Task: estimate the HSE06 hybrid DFT result for triclinic Ho2Cu(SO4)2(TeO3)2 in No. 2.
Answer: electronic permittivity 3.32, refractive index 1.82, birefringence 0.116, reflectance below the gap 0.085 and electronic polarisability 28.8 Å³ per formula unit

Q: What does r2SCAN meta-GGA give for orthorhombic Sc2W3O12?
A: The electronic permittivity is 3.01, the ionic permittivity is 4.54, the refractive index is 1.73, the birefringence is 0.027, the reflectance below the gap is 0.072 and the electronic polarisability is 29.9 Å³ per formula unit.